First-principles data

Compound, Space group, Theory, Magnetic moment [μB/atom]
orthorhombic Zn2InPN4, "Pmn2_1, orthorhombic", DFT-r2SCAN, 0.00